Simulation summary

## Cu substituting for Al at the coincidence interface of Al3Sc(111) with two sheets of graphene, most stable site, one solute atom per 0.87 nm², matched at 3:16 surface cells, rotated by 30°, graphene strained by 1.8% and 1.8%
r²SCAN+rVV10 results
remark: an idealized interface, with no sites tried inside the graphene
d_min(Cu-Al) at the Cu solute: 2.79 angstrom
d_min(Cu-Sc) at the Cu solute: 2.91 angstrom
net atomic charge of the Cu solute (Bader): -0.95 e
Voronoi volume of the Cu solute: 16.5 Å^3